DFT results

Within r²SCAN, Li2MgGeTe4 (space group I-4, No. 82) (+2% biaxial strain in the (001) plane) is found to have a strain perpendicular to the (001) plane of -2.711 %. Sc2CrN3 (space group C2/m, No. 12) was studied in PBEsol+DMFT, where its largest persistent d-electron local moment in the paramagnet equals 2.804 μ_B and its largest instantaneous d-shell moment m_inst equals 3.037 μ_B. Ba2CuAl7 (space group P-4m2, No. 115) was studied in LDA, where its formation energy from the elements equals -0.24 eV atom⁻¹. ScInTe3 (space group P21/m) was studied in GGA-PBEsol, where its aggregate shear-wave velocity VS equals 1.498 km s⁻¹ and its elastic Debye temperature θD equals 156.0 K. In4Ga2P3As3 (space group P3m1, No. 156) was studied in GGA-PBEsol (remark: without LO-TO splitting), where its ω_max(Γ) equals 351 cm^-1. Within r²SCAN, LiAgSc2S4 (space group I-4) is found to have a lowest zone-center optical phonon frequency (negative if imaginary) of 53.36 cm^-1, a mean clamped-ion dielectric constant of 5.133, a n∞ (orientational average) of 2.266 and a signed birefringence (nε − nω) of 0.006. Na2TlInBr4 (space group P2/m, No. 10) was studied in GGA-PBEsol (remark: without LO-TO splitting), where its ω_max(Γ) equals 150 cm^-1. Ca2Au2AsP (space group P3m1, No. 156) (+1.8% shear strain between [0001] and [11-20]) was studied in r²SCAN (remark: doubtful), where its E_strained − E_unstrained equals 0.579 meV/atom and its τ equals 0.478 GPa. Within GGA-PBEsol, CaPbTi2O6 (space group Pmm2, No. 25) is found to have a calculated smallest direct gap of 2.696 eV. Within GW (G0W0@r2SCAN), dialuminum trisulfide (space group Pbcn, No. 60) is found to have a calculated energy band gap of 4.05 eV. As measured, Al2S3 (wurtzite) has a band gap of 4.1 eV (298 K). Within GGA-PBEsol, Hf3MoRu2 (space group P4/mmm) (remark: without LO-TO splitting) is found to have an ω_max(Γ) of 220 cm^-1. CaAu2Si2 (space group I4/mmm, No. 139) (on the lattice of CaAu2Ge2) was studied in HSE, where its lowest zone-center optical phonon frequency (negative if imaginary) equals 25.74 cm^-1. Within GGA-PBEsol, Y3ZrCo6Al2 (space group R3m, No. 160) is found to have an incompressibility of 128 GPa. Within rVV10, Cd3ZnSe2Te2 (space group R3m, No. 160) is found to have a volume of 31.6 Å³ per atom. Within r²SCAN, Ta3Pd2 (space group I4/mmm, No. 139) (+2% biaxial strain in the (001) plane) is found to have a unit-cell parameter a of 3.350 Å, a length of lattice vector c of 15.13 Å, a calculated density of 14.78 g/cm^3, an average nearest-neighbor distance ⟨dNN⟩ of 2.767 Å, a shortest Ta–X distance (X in the first shell) of 2.740 Å and a maximum first-shell bond length around tantalum of 3.350 Å. Al2CS (space group P-4m2) was studied in MACE-MPA-0 (machine-learned potential) (remark: without LO-TO splitting), where its ω_max(Γ) equals 648 cm^-1. Within PET-MAD-S 1.6 (machine-learned potential), Nb3MoRu2 (space group Cmmm, No. 65) (+0.75% biaxial strain in the (001) plane) is found to have a volume of 16.3 Å³ per atom. AlB2P2As (space group I-4m2, No. 119) (+2% biaxial strain in the (001) plane, other dimensions held) was studied in r2SCAN-L, where its E_strained − E_unstrained equals 9.887 meV/atom and its ⟨σ∥⟩ (tension positive) equals 5.208 GPa. RuPd5GeSi2 (space group Amm2) was studied in AM05, where its average DOS within approximately ±0.2 eV of the Fermi level equals 0.479 states/eV per atom. Within r²SCAN, Ag2Au (space group I4/mmm) is found to have a calculated density of 13.18 g/cm^3, an average nearest-neighbor distance ⟨dNN⟩ of 2.899 Å, a unit-cell parameter a of 2.900 Å, a length of lattice vector c of 12.37 Å and an Ag-site bond length averaged over the 12 nearest neighbours of 2.904 Å. Within PBE0, calcium trisulfide (space group Aea2, No. 41) is found to have a calculated energy band gap of 2.59 eV. Within PBEsol+DMFT, HfZrTiSe6 (space group P312, No. 149) (at 0.5 GPa) is found to have a largest persistent d-electron local moment in the paramagnet of 0.000 μ_B and a largest instantaneous d-shell moment m_inst of 1.451 μ_B. ordered Hg0.2Zn0.8Te (space group Imm2, No. 44) was studied in PET-OMAD-S (machine-learned potential), where its lowest zone-center optical phonon frequency (negative if imaginary) equals 24.39 cm^-1, its lattice thermal conductivity at 300 K, averaged over x, y and z equals 2.559 W/mK and its orientation-averaged phonon thermal conductivity at 300 K for isotopically pure material equals 2.594 W/mK. Cd2Sb2O7 (space group C2/m) was studied in Hartree-Fock, where its calculated smallest direct gap equals 12.10 eV.